First-principles data

Task: estimate the SCAN result for CuAsN2 (110) (I-42d) (t_film = 9.6 Å) (remark: doubtful: it includes the strain energy of another functional's geometry).
Answer: surface energy 0.94 J/m2

Q: What does PET-OMat-S (machine-learned potential) give for the (111) facet of Co3Mn intermetallic (Pm-3m) (t_film = 7.9 Å)?
A: The surface energy is 2.33 J/m2.

Q: What does MACE-MPA-0 (machine-learned potential) give for a neutral vacancy on the O sublattice (V(O)) (site 3 of 3) in theta-Al2O3 (in the oxygen-rich limit, using a cell of 30 atoms)?
A: The E_f is 7.89 eV.

Q: What does MACE-MPA-0+D3(BJ) (machine-learned potential) give for the (001) facet of reidite (ZrSiO4) (I41/a) (t_film = 10.5 Å)?
A: The surface energy is 1.20 J/m2.

Task: estimate the DFT-PBEsol result for a (110) film of NaYAgIn (about 8 Å thick).
Answer: electron work function 3.43 eV

Task: estimate the DFT (LDA) result for CrPt3Se8 (chromium platinum selenide) (P2/m).
Answer: density of electronic states g(E) within roughly 0.4 eV on either side of the Fermi level 0.288 states/eV per atom, spin polarization near the Fermi level 24.27 % and maximum spin magnetic moment on a single atom 2.556 μ_B

Q: What does DFT-HSE06 give for NaCoF4 (sodium cobalt fluoride) (Cmmm) (remark: doubtful)?
A: The computed max. energy gap near EF is 4.108 eV.

Task: estimate the optB88-vdW result for a neutral O interstitial in AuSn4 (C2/c) (30-atom cell).
Answer: density of electronic states g(E) within roughly 0.4 eV on either side of the Fermi level 0.405 states/eV per atom

Q: What does DFT-PBE give for Li2AgCd intermetallic (F-43m) (remark: doubtful: it includes the strain energy of another functional's geometry)?
A: The E_f is -0.24 eV per atom.

Task: estimate the DFT-PBEsol result for ordered ZnS0.2Se0.4Te0.4 (11-20) (R3m) (t_film = 6.1 Å).
Answer: computed Eg 1.76 eV

Q: What does HSE06@PBE give for bütschliite K2CaC2O6?
A: The computed max. energy gap near EF is 6.536 eV and the computed energy gap between occupied and unoccupied states is 6.536 eV.

Q: What does SevenNet-0+D3(BJ) (machine-learned potential) give for a neutral vacancy on the Al sublattice (V(Al)) (site 2 of 2) in YScIn2Al2N6 (P3m1) (36-atom supercell, referenced to the pure elements)?
A: The E_f is 5.81 eV.